{"compound": "Co3U2Si", "space_group": "P6_3/mmc", "method": "r²SCAN", "reflectance (450 nm) [%]": 57, "reflectance (550 nm) [%]": 61, "reflectance (633 nm) [%]": 63, "reflectance (650 nm) [%]": 63}